First-principles data

r2SCAN run on monoclinic SrCa3 (space group C2/m) (remark: metallic, and in good metals electrons carry most of the heat) finished: Pugh's ratio B/G = 2.19, longitudinal wave speed cL = 3.70 km/s, transverse elastic wave velocity vt = 1.97 km/s, Debye-averaged speed of sound = 2.20 km/s, T_Debye = 183 K, κ_min = 0.33 W/m-K
r2SCAN run on tetragonal CoPd4Pt4 (space group I4/mmm) finished: Co spin moment magnitude (with SOC) = 2.30 μB, Pd spin moment magnitude (with SOC) = 0.24 μB, Pt spin moment magnitude (with SOC) = 0.29 μB, total spin magnetic moment with spin-orbit coupling = 4.23 μB per formula unit
r²SCAN+rVV10 run on NaCu2NpCl8 (space group P-1) finished: magnetic moment per atom = 0.17 μB/atom
r2SCAN run on cubic MgNbPtCu (space group F-43m) finished: distance between the nearest magnesium and platinum atoms = 2.72 angstrom, distance between the nearest niobium and copper atoms = 2.72 angstrom
r²SCAN+U shifted to the HSE06 gap run on trigonal LiSrCeCl6 (space group P-31c) finished: no(589 nm) = 1.64, index of refraction along c at a wavelength of 589 nm = 1.62
r2SCAN run on VNi14Cu (space group P4/mmm) finished: formation enthalpy = -0.02 eV per atom
r2SCAN run on Au5Zn (space group Cmmm) (remark: metallic, and in good metals electrons carry most of the heat) finished: Pugh's ratio B/G = 7.75, longitudinal wave speed cL = 3.17 km/s, transverse elastic wave velocity vt = 1.05 km/s, Debye-averaged speed of sound = 1.20 km/s, T_Debye = 139 K, κ_min = 0.44 W/m-K
r²SCAN+rVV10 run on α-Nb3Br8 finished: conduction-band density-of-states effective mass = 7.8 mₑ, NC (300 K) = 5.5e+20 cm^-3, spacing of the two lowest conduction bands in the spin channel of the CBM = 0.20 eV, effective mass of holes = 9.6 mₑ, valence-band density-of-states effective mass = 9.5 mₑ, 300 K effective density of valence-band states NV = 7.3e+20 cm^-3